reactant-side complex (gas-phase protolysis, Ru(NH2)F4 + NH3 → Ru(NH2)2F3 + HF), doublet state by ωB97X-D3(BJ) -> length of the Ru–F bond that is cleaved in the reaction 1.84 Å, Mayer bond order of the Ru–F bond broken in the reaction 0.82, length of the H–N bond that is cleaved in the reaction 1.02 Å, Mayer bond order of the H–N bond broken in the reaction 0.97, r(Ru–N) for the bond made in the reaction 2.18 Å, bond order (Mayer) of the Ru–N bond formed on going from reactants to products 0.46